DFT results

crystal & space group & case & theory & result \\
\hline
rock-salt BaO & Fm-3m & carriers: electrons & full matrix elements in PBEsol, on HSE06's bands & electron mobility μ$_{e}$ (full matrix elements) 45 cm²/(V s) \\
AgBS2 & I-42d & carriers: both & full matrix elements in PBEsol, on HSE06's bands & electron mobility μ$_{e}$ (full matrix elements) 280 cm²/(V s); hole mobility calculated with full matrix elements 36 cm²/(V s) \\
luzonite-type AlGa$_{3}$As$_{4}$ & - & - & full matrix elements in PBEsol, on HSE06's bands & electron mobility μ$_{e}$ (full matrix elements) 5600 cm²/(V s) \\
wurtzite AlSb & - & carriers: electrons & full matrix elements in PBEsol, on HSE06's bands & electron mobility μ$_{e}$ (full matrix elements) 240 cm²/(V s) \\